Simulation summary

1. MgAgAl2 (Cmcm, orthorhombic): DFT (r2SCAN) shear modulus 35.7 GPa, elastic modulus 93.2 GPa, ν 0.31, density 4.24 g/cm³, bulk modulus 80.0 GPa, universal anisotropy index A^U 0.88
2. Sc4CP2 (Pbam, orthorhombic): DFT (r2SCAN) shear modulus 66.7 GPa, elastic modulus 165 GPa, ν 0.24, density 3.36 g/cm³, bulk modulus 106 GPa, universal anisotropy index A^U 0.03
3. BaCuSi4O10 (Han blue) (P4/ncc, tetragonal): DFT (r2SCAN) shear modulus 30.1 GPa, elastic modulus 81.4 GPa, ν 0.35, density 3.47 g/cm³, bulk modulus 87.3 GPa, universal anisotropy index A^U 0.91 [observed: density 3.57 g/cm³ (effenbergerite, measured specific gravity, natural mineral)]
4. TiVSi (Pnma, orthorhombic): DFT (r2SCAN) shear modulus 101 GPa, elastic modulus 254 GPa, ν 0.25, density 4.91 g/cm³, bulk modulus 171 GPa, universal anisotropy index A^U 0.68